Computed values

r2SCAN+rVV10 gives Cu2SnGeO6 (Pmm2) (remark: doubtful: it includes the strain energy of another functional's geometry) a ΔE_mix vs. Pmma CuGeO₃ and Pmma CuSnO₃ of 89.66 meV per atom.